With rev-vdW-DF2//r2SCAN+rVV10, we obtain for the reaction HfCl4 → HfCl3* + Cl* at a full inhibitor layer of ethanol (bound by EtOH → C2H5O* + ½ H2; 6.7 per nm²), less one molecule per cell, on bare W(110) slab (1.48 nm² cell) (remark: not checked against measurements; from a constrained structure, not a true saddle; the inhibitors move aside, over an unknown barrier; the reference layer relaxed to a lower form; the top may be a constrained point on the way into the layer) an energy of the transition state with respect to the separated reactants of 0.30 eV and a shift of the transition-state energy by the inhibitor, inhibited less uninhibited surface, each at its best site of 2.92 eV. With r2SCAN+rVV10, we obtain for the reaction HfCp(NMe2)3 → Hf(C5H5)(NMe2)2* + NMe2* (HfCp(NMe2)3 = (cyclopentadienyl)tris(dimethylamido)hafnium) at a full inhibitor layer of ethanol (bound by EtOH → C2H5O* + ½ H2; 5.7 per nm²), less one molecule per cell, on bare Ru(0001) (1.57 nm² cell) (remark: not checked against measurements; an unconfirmed saddle; the inhibitors move aside, over an unknown barrier) an energy of the transition state with respect to the separated reactants of 0.71 eV, a barrier height measured from the adsorbed state of 1.41 eV and a shift of the transition-state energy by the inhibitor, inhibited less uninhibited surface, each at its best site of 3.19 eV. Calculations on the reaction Si-O + H2 → Si-H + H-O of one molecule with one Si-O bond in 7 at.% F-doped silica glass (SiOF) modeled as Si36F8O68 (lowest found in a search over such bonds) with rev-vdW-DF2 on r2SCAN+rVV10 geometries (remark: barely checked against measurements; the glass is a bond-switching model; probably about 0.2 eV too low, to judge by coupled cluster on molecules) yield a ΔE‡ (relative to the separated gas molecule and glass) of 2.10 eV. Calculations on the reaction MoO2Cl2 → MoOCl2* + O* at a full inhibitor layer of butanal (bound by butanal → C4H7O* + ½ H2; 5.9 per nm²), less one molecule per cell, on bare Mo(110) slab (1.54 nm² cell) with r2SCAN+rVV10 (remark: not checked against measurements; a higher saddle may lie on the way; the inhibitors move aside, over an unknown barrier) yield an energy of the transition state with respect to the separated reactants of -2.62 eV and a shift of the transition-state energy by the inhibitor, inhibited less uninhibited surface, each at its best site of 2.55 eV. Calculations on the reaction O-[C4H12NSi]* + CoCp2 → O-Co(C5H5)* + [C4H12NSi]C5H5 (CoCp2 = bis(cyclopentadienyl)cobalt) at a full inhibitor layer of bis(dimethylamino)dimethylsilane (bound by SiMe2(NMe2)2 + H* → SiC4H12N* + C2H7N; 2.1 per nm²), less one molecule per cell, on non-crystalline SiO2 with 4.1 surface OH groups per square nanometer (1.45 nm² cell) with r2SCAN+rVV10 (remark: not checked against measurements; from a constrained structure, not a true saddle; one patch of a glass that a learned potential made; the reference layer relaxed to a lower form; the slab has a lower form) yield an energy of the transition state with respect to the separated reactants of 2.67 eV and a barrier height measured from the adsorbed state of 3.34 eV. With optB88-vdW//r2SCAN+rVV10, we obtain for the reaction [CH3O3S]* + Mo(CO)6 → [CH3O3S]Mo(CO)5* + CO at a full inhibitor layer of methanesulfonic acid (bound by MeSO3H + NH2* → CH3SO3* + NH3; 3.4 per nm²) on a-Si3N4 slab terminated by NH2 (4.3 nm⁻²) and NH (4.3 nm⁻²) (1.16 nm² cell) (remark: not checked against measurements; its edge-sharing tetrahedra may be unusually reactive; one patch of a glass that a learned potential made; the slab has a lower form) an energy of the transition state with respect to the separated reactants of 0.49 eV, a barrier height measured from the adsorbed state of 1.28 eV, a ΔEr for forming the adsorbed products from the non-interacting reactants of 0.32 eV and a reaction energy from the separated reactants to the separated products of 0.32 eV. With optB88-vdW//r2SCAN+rVV10, we obtain for the reaction O-[C4H12NSi]* + Ru(EtCp)2 → O-Ru(EtCp)* + [C4H12NSi]EtCp (Ru(EtCp)2 = bis(ethylcyclopentadienyl)ruthenium) at a full inhibitor layer of bis(dimethylamino)dimethylsilane (bound by SiMe2(NMe2)2 + H* → SiC4H12N* + C2H7N; 1.7 per nm²) on non-crystalline HfO2 with 6.7 surface OH groups per square nanometer (1.19 nm² cell) (remark: not checked against measurements; from a constrained structure, not a true saddle; one patch of a glass that a learned potential made) an energy of the transition state with respect to the separated reactants of 4.14 eV and a barrier height measured from the adsorbed state of 5.15 eV. Calculations on the reaction O-H* + MoO2Cl2 → O-MoO2Cl* + HCl at a full inhibitor layer of butyl(dimethylamino)dimethylsilane (bound by SiMe2(nBu)(NMe2) + H* → SiC6H15* + C2H7N; 2.7 per nm²) on non-crystalline Al2O3 with 7.2 surface OH groups per square nanometer (1.11 nm² cell) with optB88-vdW//r2SCAN+rVV10 (remark: not checked against measurements; one patch of a glass that a learned potential made; the slab has a lower form) yield an energy of the transition state with respect to the separated reactants of 1.26 eV, a barrier height measured from the adsorbed state of 1.83 eV, a ΔEr for forming the adsorbed products from the non-interacting reactants of 1.02 eV and a reaction energy from the separated reactants to the separated products of 0.80 eV. With r2SCAN+rVV10, we obtain for the reaction MoOCl4 → MoOCl3* + Cl* at a full inhibitor layer of butanal (bound by butanal → C4H7O* + ½ H2; 5.6 per nm²), less one molecule per cell, on bare TiN(100) surface (1.78 nm² cell) (remark: not checked against measurements; from a constrained structure, not a true saddle) an energy of the transition state with respect to the separated reactants of -2.98 eV and a shift of the transition-state energy by the inhibitor, inhibited less uninhibited surface, each at its best site of 2.47 eV. With PBE0-D3(BJ) on r2SCAN+rVV10 geometries, we obtain for the reaction Si-O + H2O → Si-OH + H-O of one molecule with one Si-O bond in Si2N2O (amorphous) (at one 1.63 Å bond picked for a low transition state, with the attacked Si bonded to 3 O and 1 N, and the leaving O to 2 Si at an angle of 120° to the bond) (remark: barely checked against measurements; a learned potential made the glass; probably about 0.2 eV too low, to judge by coupled cluster on molecules; the attacked bond doesn't fully break) a ΔE‡ (relative to the separated gas molecule and glass) of -0.04 eV and a ΔE‡ relative to the molecule's lowest minimum beside the bond of 0.54 eV. With r2SCAN+rVV10, we obtain for the reaction B-N + H2 → B-H + H-N of one molecule with one B-N bond in amorphous sp²-bonded BN (at one 1.51 Å bond picked for a low transition state and for a low product, with the attacked B bonded to 3 N, and the leaving N to 3 B at angles of 105° and 135° to the bond) (remark: barely checked against measurements; the glass is a bond-switching model; probably about 0.2 eV too low, to judge by coupled cluster on molecules; the highest of 3 saddles) a ΔE‡ (relative to the separated gas molecule and glass) of 1.09 eV and a ΔE‡ relative to the molecule's lowest minimum beside the bond of 1.00 eV. With rev-vdW-DF2 on r2SCAN+rVV10 geometries, we obtain for the reaction Si-O + H2O → Si-OH + H-O of one molecule with one Si-O bond in Si27C18O45H54 model of porous organosilicate glass (SiCOH) with two methyls for every three silicon atoms (at one 1.62 Å bond picked as typical, with the attacked Si bonded to 3 O and 1 C, and the leaving O to 2 Si at an angle of 141° to the bond) (remark: barely checked against measurements; the glass is a bond-switching model; probably about 0.2 eV too low, to judge by coupled cluster on molecules) a ΔE‡ (relative to the separated gas molecule and glass) of 1.28 eV and a ΔE‡ relative to the molecule's lowest minimum beside the bond of 1.61 eV. With r2SCAN+rVV10, we obtain for the reaction Si-CH3 + CH3OH → Si-OCH3 + CH4 of one molecule with one Si-CH3 bond in a-SiCN:H with 39 at.% H (modeled as Si36N22C28H54) (at one 1.87 Å bond picked for a low transition state, with the attacked Si bonded to 2 N and 2 C, and the leaving C to 3 H and 1 Si at angles of 109°, 110° and 114° to the bond) (remark: barely checked against measurements; the glass is a bond-switching model; probably about 0.2 eV too low, to judge by coupled cluster on molecules) a ΔE‡ (relative to the separated gas molecule and glass) of 1.23 eV and a ΔE‡ relative to the molecule's lowest minimum beside the bond of 1.63 eV. Calculations on the reaction P=O + HF → P(F)-OH of one molecule with one P=O bond in borophosphosilicate glass (BPSG) with 3 B and 2 P atoms per 14 Si atoms (Si28B6P4O75 cell) (at one 1.45 Å bond picked as typical, with the attacked P bonded to O at 1.45, O at 1.57, O at 1.57 and O at 1.58 Å, and the double bond's O to P at 1.45 Å, the 1st of 2 such) with r2SCAN+rVV10 (remark: barely checked against measurements; the glass is a bond-switching model; probably about 0.2 eV too low, to judge by coupled cluster on molecules) yield a ΔE‡ (relative to the separated gas molecule and glass) of 0.28 eV and a ΔE‡ relative to the molecule's lowest minimum beside the bond of 0.98 eV. Calculations on the reaction O-[C3H9Si]* + Ru(EtCp)2 → O-Ru(EtCp)* + [C3H9Si]EtCp (Ru(EtCp)2 = bis(ethylcyclopentadienyl)ruthenium) at a full inhibitor layer of (dimethylamino)trimethylsilane (bound by SiMe3(NMe2) + H* → SiC3H9* + C2H7N; 3.4 per nm²), less one molecule per cell, on non-crystalline TiO2 with 4.1 surface OH groups per square nanometer (1.46 nm² cell) with rev-vdW-DF2//r2SCAN+rVV10 (remark: not checked against measurements; one patch of a glass that a learned potential made) yield an energy of the transition state with respect to the separated reactants of 3.26 eV, a barrier height measured from the adsorbed state of 4.15 eV, a ΔEr for forming the adsorbed products from the non-interacting reactants of 2.28 eV and a reaction energy from the separated reactants to the separated products of 2.68 eV. With r2SCAN+rVV10, we obtain for the reaction [C5H7O2]* + Hf(NEtMe)4 → NEtMe* + [C5H7O2]Hf(NEtMe)3* (Hf(NEtMe)4 = tetrakis(ethylmethylamido)hafnium) at a full inhibitor layer of acetylacetone (enol) (bound by Hacac → C5H7O2* + ½ H2; 2.7 per nm²), less one molecule per cell, on bare Cu(111) slab (1.48 nm² cell) (remark: not checked against measurements; from a constrained structure, not a true saddle) an energy of the transition state with respect to the separated reactants of -1.04 eV and a barrier height measured from the adsorbed state of 0.13 eV. With rev-vdW-DF2//r2SCAN+rVV10, we obtain for the reaction [C2H3O2]H* + Ru(EtCp)2 → [C2H3O2]Ru(EtCp)* + EtCpH (Ru(EtCp)2 = bis(ethylcyclopentadienyl)ruthenium) at a full inhibitor layer of acetic acid (bound by AcOH + OH* → C2H3O2* + H2O; 3.9 per nm²) on non-crystalline Ta2O5 with 4.7 surface OH groups per square nanometer (1.27 nm² cell) (remark: not checked against measurements; one patch of a glass that a learned potential made; the reference layer relaxed to a lower form; the slab has a lower form) an energy of the transition state with respect to the separated reactants of 0.81 eV, a barrier height measured from the adsorbed state of 1.52 eV, a ΔEr for forming the adsorbed products from the non-interacting reactants of 0.26 eV and a reaction energy from the separated reactants to the separated products of 1.08 eV. Calculations on the reaction Hf(NMe2)4 → Hf(NMe2)3* + NMe2* (Hf(NMe2)4 = tetrakis(dimethylamido)hafnium) at a full inhibitor layer of 3-hexyne (bound by hexyne → C6H9* + ½ H2; 3.4 per nm²) on bare Co(0001) slab (1.47 nm² cell) with r2SCAN+rVV10 (remark: not checked against measurements; from a constrained structure, not a true saddle) yield an energy of the transition state with respect to the separated reactants of 2.72 eV and a barrier height measured from the adsorbed state of 3.47 eV. With r2SCAN on r2SCAN+rVV10 geometries, we obtain for the reaction P-O + H2O → P-OH + H-O of one molecule with one P-O bond in phosphosilicate glass (PSG) with P:Si = 1:8 (Si32P4O74 model) (at one 1.56 Å bond picked for a low transition state, with the attacked P bonded to 4 O, and the leaving O to 1 P and 1 Si at an angle of 153° to the bond) (remark: barely checked against measurements; the glass is a bond-switching model; other bonds change too; probably about 0.2 eV too low, to judge by coupled cluster on molecules; the highest of 2 saddles; the H passes by way of another atom; a higher saddle may lie on the way) a ΔE‡ (relative to the separated gas molecule and glass) of 1.00 eV and a ΔE‡ relative to the molecule's lowest minimum beside the bond of 1.37 eV. Calculations on the reaction aniline → NHPh* + H* (by N-H scission) on hydroxylated hexagonal La2O3(0001) (10.0 OH/nm²) (1.20 nm² cell) with optB88-vdW//r2SCAN+rVV10 (remark: r2SCAN+rVV10 missed its lab check on barriers; the slab has a lower form; the surface has many forms, and lower ones may exist) yield an energy of the transition state with respect to the separated reactants of -0.71 eV.